Task: estimate the VASP (HSE06 single points, Freysoldt) result for Sc–VO–Al complex (threefold O site) in 4.4-nm-thick HfO2 on 3.58-nm-thick SiO2.
Answer: binding energy 2.02 eV, memory window 2.65 V, log10 of the retention time in s 5.79 and log10 of the erase time in s -3.77